Simulation summary

## Cd2 O4 Si1 (#70)
DFT (r2SCAN) results
rms displacement of O along the a axis at 298 K: 0.094 angstrom
rms displacement u_rms of O along [010] at T = 298 K: 0.092 angstrom
u_rms of O along c at 298 K: 0.088 angstrom

## Mn2 Na3 O6 Sb1 (#12)
r2SCAN+U results
rms displacement of Na along the a axis at 298 K: 0.109 angstrom
rms displacement u_rms of Na along [010] at T = 298 K: 0.101 angstrom
u_rms of Na along c at 298 K: 0.099 angstrom
rms displacement of Mn along the a axis at 298 K: 0.072 angstrom
rms displacement u_rms of Mn along [010] at T = 298 K: 0.071 angstrom
u_rms of Mn along c at 298 K: 0.087 angstrom